Calculated properties

GGA-PBEsol gives the (100) surface of Ca2LaAu2 (P4/mbm) (11.8 Å film) a workfunction of 3.01 eV.
GGA-PBEsol predicts that W3B (010) (Cmcm) (13.8-Å-thick slab) has a workfunction of 5.12 eV.
r2SCAN+D3(BJ) gives the (010) surface of HfZrGe2 (Pmc21) (5.3 Å film) a workfunction of 3.97 eV.
GGA-PBEsol gives the (100) surface of Sr2Pd4As3 (I-4m2) (8.5 Å film) a workfunction of 3.93 eV.